Crystal & Symmetry & Method & Result \\
\hline
Sr2CoRu3Si4 & P-4m2 & DFT (r2SCAN) & elastic constant C$_{11}$ 218 GPa; elastic constant C$_{12}$ 79.3 GPa; elastic constant C$_{13}$ 40.7 GPa; elastic constant C$_{33}$ 85.2 GPa; elastic constant C$_{44}$ 68.5 GPa; elastic constant C$_{66}$ 99.6 GPa \\
CaIr$_{4}$La & F-43m & DFT (r2SCAN) & elastic constant C$_{11}$ 244 GPa; elastic constant C$_{12}$ 154 GPa; elastic constant C$_{44}$ 65.2 GPa \\
Cu$_{6}$InZn & Pmm2 & DFT (r2SCAN) & elastic constant C$_{44}$ 35.5 GPa; elastic constant C$_{55}$ 32.5 GPa; elastic constant C$_{66}$ 46.8 GPa \\
Ca$_{2}$CrO$_{6}$Sc & P2$_{1}$/c & r²SCAN+U & elastic constant C$_{11}$ 267 GPa; elastic constant C$_{12}$ 131 GPa; elastic constant C$_{13}$ 115 GPa; elastic constant C$_{22}$ 278 GPa; elastic constant C$_{23}$ 108 GPa; elastic constant C$_{33}$ 282 GPa \\
MnCrN2 & P63/mmc & DFT (r2SCAN) & elastic constant C$_{11}$ 396 GPa; elastic constant C$_{12}$ 89.3 GPa; elastic constant C$_{13}$ 85.5 GPa; elastic constant C$_{33}$ 553 GPa; elastic constant C$_{44}$ 85.4 GPa \\
BiCuS & P1 & DFT (r2SCAN) & elastic constant C$_{24}$ -1.7 GPa; elastic constant C$_{25}$ -2.4 GPa; elastic constant C$_{26}$ 1.8 GPa; elastic constant C$_{34}$ 2.5 GPa; elastic constant C$_{35}$ 0.7 GPa; elastic constant C$_{36}$ -2.9 GPa \\
Ag$_{6}$Ba$_{2}$La & P6/mmm & DFT (r2SCAN) & elastic constant C$_{11}$ 75.7 GPa; elastic constant C$_{12}$ 49.7 GPa; elastic constant C$_{13}$ 30.9 GPa; elastic constant C$_{33}$ 40.4 GPa; elastic constant C$_{44}$ 16.0 GPa \\
Al$_{2}$CoCr$_{3}$S$_{8}$ & R3m & DFT (r2SCAN) & elastic constant C$_{11}$ 167 GPa; elastic constant C$_{12}$ 61.0 GPa; elastic constant C$_{13}$ 56.6 GPa; elastic constant C$_{33}$ 180 GPa; elastic constant C$_{44}$ 36.4 GPa; elastic constant C$_{14}$ 8.1 GPa \\
Ni$_{2}$PZn & Pnma & DFT (r2SCAN) & elastic constant C$_{44}$ 92.1 GPa; elastic constant C$_{55}$ 52.5 GPa; elastic constant C$_{66}$ 92.7 GPa \\
C$_{26}$H$_{42}$N$_{4}$ & P-1 & r²SCAN+rVV10 & elastic constant C$_{44}$ 5.3 GPa; elastic constant C$_{55}$ 6.2 GPa; elastic constant C$_{66}$ 7.0 GPa; elastic constant C$_{14}$ 0.9 GPa; elastic constant C$_{15}$ 0.5 GPa; elastic constant C$_{16}$ 0.5 GPa \\
TiSn(PO4)2 & P21/m & DFT (r2SCAN) & elastic constant C$_{44}$ 43.3 GPa; elastic constant C$_{55}$ 34.8 GPa; elastic constant C$_{66}$ 15.1 GPa; elastic constant C$_{15}$ 21.0 GPa; elastic constant C$_{25}$ 19.8 GPa; elastic constant C$_{35}$ 25.6 GPa \\
Ba8PtO2 & C2/m & r²SCAN+rVV10 & elastic constant C$_{44}$ 7.5 GPa; elastic constant C$_{55}$ 6.3 GPa; elastic constant C$_{66}$ 8.5 GPa; elastic constant C$_{15}$ -0.6 GPa; elastic constant C$_{25}$ -0.3 GPa; elastic constant C$_{35}$ 2.0 GPa \\
Na5Nd4Ge4O16F & I-4 & DFT (r2SCAN) & elastic constant C$_{11}$ 139 GPa; elastic constant C$_{12}$ 73.7 GPa; elastic constant C$_{13}$ 62.4 GPa; elastic constant C$_{33}$ 155 GPa; elastic constant C$_{44}$ 43.0 GPa; elastic constant C$_{66}$ 35.6 GPa \\
AgF$_{11}$Sb$_{2}$ & I4/mcm & DFT (r2SCAN) & elastic constant C$_{11}$ 57.4 GPa; elastic constant C$_{12}$ 33.3 GPa; elastic constant C$_{13}$ 14.3 GPa; elastic constant C$_{33}$ 42.4 GPa; elastic constant C$_{44}$ 1.2 GPa; elastic constant C$_{66}$ 23.6 GPa \\
LuNbO4 & P2/c & DFT (r2SCAN) & elastic constant C$_{46}$ 1.8 GPa \\
Cu$_{4}$Nd$_{3}$Sn$_{4}$ & Immm & DFT (r2SCAN) & elastic constant C$_{11}$ 158 GPa; elastic constant C$_{12}$ 60.5 GPa; elastic constant C$_{13}$ 47.3 GPa; elastic constant C$_{22}$ 141 GPa; elastic constant C$_{23}$ 38.4 GPa; elastic constant C$_{33}$ 163 GPa \\
Cr$_{2}$CuO$_{5}$ & C2/c & r²SCAN+U & elastic constant C$_{46}$ -14.2 GPa \\
Mg$_{4}$MnSeTe$_{4}$ & I-4 & r²SCAN+rVV10 & elastic constant C$_{16}$ 5.5 GPa \\
lanthanum oxycarbonate & C2/c & DFT (r2SCAN) & elastic constant C$_{11}$ 158 GPa; elastic constant C$_{12}$ 82.8 GPa; elastic constant C$_{13}$ 87.5 GPa; elastic constant C$_{22}$ 158 GPa; elastic constant C$_{23}$ 87.6 GPa; elastic constant C$_{33}$ 244 GPa \\
Au$_{4}$Ba$_{3}$Sb$_{4}$ & C2/m & r²SCAN+rVV10 & elastic constant C$_{46}$ 1.1 GPa \\
Cs3Nb2S11 & P21/c & r²SCAN+rVV10 & elastic constant C$_{44}$ 5.6 GPa; elastic constant C$_{55}$ 7.9 GPa; elastic constant C$_{66}$ 4.2 GPa; elastic constant C$_{15}$ 0.6 GPa; elastic constant C$_{25}$ -1.6 GPa; elastic constant C$_{35}$ -3.5 GPa \\
SrAl2O4 & C2 & DFT (r2SCAN) & elastic constant C$_{11}$ 147 GPa; elastic constant C$_{12}$ 74.3 GPa; elastic constant C$_{13}$ 52.2 GPa; elastic constant C$_{22}$ 135 GPa; elastic constant C$_{23}$ 44.2 GPa; elastic constant C$_{33}$ 150 GPa \\
Ti$_{5}$Zr & C2/c & DFT (r2SCAN) & elastic constant C$_{44}$ 54.0 GPa; elastic constant C$_{55}$ 70.6 GPa; elastic constant C$_{66}$ 49.7 GPa; elastic constant C$_{15}$ -23.1 GPa; elastic constant C$_{25}$ -3.9 GPa; elastic constant C$_{35}$ -13.9 GPa \\
ZnAl2Se3S & P1 & DFT (r2SCAN) & elastic constant C$_{45}$ -0.1 GPa; elastic constant C$_{46}$ 0.1 GPa; elastic constant C$_{56}$ 0.4 GPa \\